5-layer stack of WS2 in AbA BcB CbC BaB AbA stacking, bottom-up stacking notation, uppercase anions by HSE06 on r2SCAN+rVV10 geometries (remark: not checked against measurements) → E_CBM at K w.r.t. the vacuum above the top surface -3.898 eV, share of the CBM partial charge density in layer 1 from the bottom 100 %, share of the CBM partial charge density in layer 2 from the bottom 0.00 %, share of the CBM partial charge density in layer 3 from the bottom 0.00 %, share of the CBM partial charge density in layer 4 from the bottom 0.00 %, share of the CBM partial charge density in layer 5 from the bottom 0.00 %
alpha-quartz silicon(IV) oxide (space group P3_221), S_{O}–V_{O} center, charge 0, atom: S with 2 Si at 2.09 to 2.10 Å, part of the defect by r2SCAN ΔSCF (remark: such values missed their lab check, which had only other elements) → S 2p XPS chemical shift vs. S on the O site (q = 0) -0.14 eV, initial-state term of ΔEB(S 2p) (reference: S on the O site, defect charge 0) 0.02 eV, S 2p XPS shift due to final-state effects (referenced to sulfur substituting for oxygen in the 0 charge state) -0.16 eV
dissociation of adsorbed CH3F into adsorbed CH3 and an adsorbed F atom on Ni-terminated δ-Ni2Si(100) (axes b < a < c) by RPBE//rev-vdW-DF2 (remark: not checked against measurements) → reaction energy for separately adsorbed reactants and products -1.05 eV
Si–C cleavage reaction SiF3–CH3 + 2 HF in water (cluster model of low-k OSG), 3 more waters included explicitly, 1 mol dm⁻³ etchant with its components already associated, proceeds associatively by B3LYP-D4/C-PCM (remark: this method missed its lab check) → free energy rise between the two structures that determine the ωB97M-V barrier (25 °C) 155.7 kJ/mol
interstitial O in a stack of amorphous HfO2 and amorphous SiO2 between TiN(001) electrodes with 1.7 more O per nm², 3.2 Å inside the electrode from interface 1 (with the amorphous HfO2), 8.6×10¹³ per cm² by r2SCAN (remark: one site in one model; not checked against measurements) → formation energy at the metal gate Fermi level, chemical potential from O2 molecules 1.53 eV
gaseous Ir(SiH3)(CO)⁻, doublet, anion of: carbonyl(silyl)iridium by ωB97X-D3(BJ) → Hirshfeld charge of the iridium atom -0.28 e, Hirshfeld charge of the silyl group -0.45 e, Hirshfeld charge on the CO ligand -0.28 e, Hirshfeld spin population on the Ir atom 1.04, Hirshfeld ρ_spin(SiH₃) 0.01, Hirshfeld spin density on the CO ligand -0.05
S at the Σ3 (112)[1-10] symmetric tilt grain boundary in fcc Ir, substituting for Ir, 1.38 solute atoms per nm² by r2SCAN + Landauer transport (remark: this method missed its lab check on pure metals' clean boundaries; may not be converged) → ΔRA relative to the clean boundary 0.042 fΩ m², RA 0.617 fΩ m², mean electron reflection probability 55.1 %, conductance per area from the Landauer formula 0.8941 ×10¹⁵ S/m²
CF3(ads) → CF2(ads) + F(ads) on the Ru(0001) surface by optB88-vdW//rev-vdW-DF2 (remark: not checked against measurements) → reaction energy for separately adsorbed reactants and products -0.55 eV
Fe_i (intralayer) in free-standing monolayer 2H-MoS2 by rev-vdW-DF2 (remark: the same atoms are lower as another defect; its spin or shape changed in this method; not checked against measurements) → binding energy of the free neutral atom to the sheet (positive if bound) 0.47 eV
thermal ALD of MoSi2 on Si-terminated tetragonal MoSi2(112) from MoO2Cl2, then SiH2I2, doses: 10 Pa for 2 s then 100 Pa for 10 s, with 5 s purges by a mean-field microkinetic model on r2SCAN+rVV10//rev-vdW-DF2 (worse than guessing on published processes) (remark: this model missed its lab check; some by-products' volatility is assumed; saturation is unsure, as dense layers rebuild the surface; no growth of MoSi2, with solid SiO2 favoured; that may be false, as this functional puts deposition too far uphill; not yet steady) → net growth per cycle (GPC) of Mo at 100 °C 0.00 atoms/nm², net growth per cycle (GPC) of Si at 100 °C 0.00 atoms/nm², net growth per cycle (GPC) of Mo at 300 °C 0.0073 atoms/nm², net growth per cycle (GPC) of Si at 300 °C 0.015 atoms/nm²
Al8Mo3 intermetallic (space group C2/m), V_{Mo}, β = 101° by RPBE (remark: the same calculation in r2SCAN missed its lab check on diffusion in compounds; uses lower magnetic states in which it wasn't relaxed) → effective defect formation energy in the stoichiometric compound at 300 °C 1.58 eV
interstitial oxygen in amorphous indium gallium oxide (In:Ga = 1:5), at a site where it rests at charge 0 as a peroxide ion, with O bonded to Ga at 1.88 Å, Ga at 1.96 Å, and O bonded to Ga at 1.87 Å by r2SCAN (remark: a learned potential made the glass; not checked against measurements, and a related check on crystals missed; the RPA puts such levels lower in energy; one site in one model) → (−2/0) thermodynamic transition level below the conduction band edge 1.04 eV
elementary step C2H2_ad → 2 CH_ad on Rh(111) with a N precoverage of 4.0 × 10¹⁴ atoms/cm², simulation cell of 1.01 nm² in the surface plane by harmonic transition-state theory on RPBE//rev-vdW-DF2 (remark: the saddle has no imaginary mode on a rigid slab; DFT didn't follow the whole path) → log10 kf(200 °C) in s⁻¹ 6.2, log10 kf(300 °C) in s⁻¹ 7.4, log10 kf(400 °C) in s⁻¹ 8.2, base-10 logarithm of the per-site reverse rate constant in s⁻¹ at 300 °C and unit coverages 5.9
bixbyite diindium trioxide (space group Ia-3), V_{In}, charge 0, spin 1/2, on the In site with 6 O at a mean 2.19 Å, about C2 symmetry, nucleus: In with 6 O at 2.13 to 2.47 Å, 2.47 Å from the atom with the most spin, mean of 2 alike by HSE06 (remark: the isotropic part lacks core polarization) → isotropic part of the ¹¹⁵In hyperfine interaction -31.4 MHz, anisotropic ¹¹⁵In hyperfine interaction constant b (A∥ = a + 2b) 0.61 MHz
single gas-phase pair of neutral Cu and Zr atoms, pair energy minus the sum of the isolated-atom energies, lowest state found by scalar-relativistic Hartree-Fock (remark: not checked against measurements) → two-body interaction energy at 0.6 Å separation 1023.2 eV, two-body interaction energy at 0.7 Å separation 552.5 eV, two-body interaction energy at 0.8 Å separation 313.4 eV, two-body interaction energy at 0.9 Å separation 187.2 eV, two-body interaction energy at 1 Å separation 116.1 eV, two-body interaction energy at 1.1 Å separation 73.57 eV
W(110) with a terrace F coverage of 0.9 nm⁻², etch step *WF4 + *F → WF5(g) (the W is an adatom, and takes F from the terrace), lateral cell area of 1.13 nm² by rev-vdW-DF2//r2SCAN+rVV10 (remark: not checked against measurements) → E_rxn to the adsorbed product state 0.65 eV, reaction energy, final state the adsorbed product in its most stable form found 0.57 eV